Simulation summary

CCSD(T)-corrected RPA+rSE//r2SCAN+rVV10 run on H2O on α-cristobalite SiO2(101) with 4.9 Cl/nm², adsorbed as the whole molecule, 0.61 per square nanometre (remark: not checked against measurements) finished: electronic adsorption energy ΔE_ads, exothermic negative = -0.24 eV
vdW-DF2 run on SiCl2 on clean Mo(110), adsorbed as the whole molecule, 0.89 per square nanometre (remark: the same calculation in r2SCAN+rVV10 missed its lab check; at best metastable, as a reacted form is lower in r2SCAN+rVV10) finished: electronic adsorption energy ΔE_ads, exothermic negative = -2.07 eV
vdW-DF2 run on PH3/β-Mo2N(001) adsorption system, bare surface, adsorbed as the whole molecule, 0.69 per square nanometre (remark: the same calculation in r2SCAN+rVV10 missed its lab check; the surface is metastable, as it has a lower form; at best metastable, as a reacted form is lower in r2SCAN+rVV10) finished: electronic adsorption energy ΔE_ads, exothermic negative = -0.86 eV
optB88-vdW//rev-vdW-DF2 run on AlClI2 adsorbed on the Al/Ni-terminated NiAl(110) surface (remark: the same calculation in rev-vdW-DF2 missed its lab check; a pose with a barely broken bond is lower; some starts fell apart, so it may be short-lived) finished: adsorbate binding energy (negative = attractive) = -1.94 eV, formation energy taking Al(s), HCl(g), HI(g) and H2(g) as the reference states = -5.00 eV
RPBE//rev-vdW-DF2 run on F(ads) on tetragonal WSi2(112), Si-terminated (remark: the same calculation in rev-vdW-DF2 missed its lab check) finished: adsorbate binding energy (negative = attractive) = -5.26 eV, E_form using HF gas and H2 gas as references = -1.58 eV
r2SCAN+rVV10 run on SiCl4 adsorbed on amorphous HfO2 with 6.7 F per nm², coverage 0.84 per nm², intact (remark: not checked against measurements; one small patch, and a learned potential made the glass; the surface is metastable, as it has a lower form; at best metastable, as a reacted form is lower in r2SCAN+rVV10) finished: electronic adsorption energy ΔE_ads, exothermic negative = -0.76 eV
RPBE-D3//r2SCAN+rVV10 run on acetylacetone (enol) adsorbed on bare α-Al2O3(0001), adsorbed as the whole molecule, 0.73 per square nanometre (remark: at best metastable, as a reacted form is lower in r2SCAN+rVV10) finished: electronic adsorption energy ΔE_ads, exothermic negative = -1.80 eV
ωB97M-V//r2SCAN+rVV10 run on trimethylgallium (TMG) on pristine MgO(100), adsorbed as the whole molecule, 0.71 per square nanometre (remark: not checked against measurements) finished: electronic adsorption energy ΔE_ads, exothermic negative = -1.38 eV
r2SCAN+rVV10 run on SiCl4 adsorbed on bare GaAs(110), coverage 0.74 per nm², intact (remark: this method missed its lab check; at best metastable, as a reacted form is lower in r2SCAN+rVV10) finished: electronic adsorption energy ΔE_ads, exothermic negative = -0.47 eV
RPBE//rev-vdW-DF2 run on H2 adsorbed on Co/Si-terminated CoSi2(110) (remark: the same calculation in rev-vdW-DF2 missed its lab check) finished: adsorbate binding energy (negative = attractive) = -0.22 eV
rev-vdW-DF2 run on AlMe2Cl adsorbed on bare θ-TaN(0001), ending in Ta, adsorbed as the whole molecule, 1.12 per square nanometre (remark: the same calculation in r2SCAN+rVV10 missed its lab check; counts from the monomer, though the vapour can be largely dimers; the surface is metastable, as it has a lower form; at best metastable, as a reacted form is lower in r2SCAN+rVV10) finished: electronic adsorption energy ΔE_ads, exothermic negative = -2.25 eV
rev-vdW-DF2//r2SCAN+rVV10 run on atomic O adsorbed on a free monolayer of h-BN, 0.74 adsorbates per nm² (remark: not checked against measurements) finished: electronic adsorption energy ΔE_ads, exothermic negative = -1.96 eV, adsorption energy per half O2 molecule consumed, free O2 as reference = 1.12 eV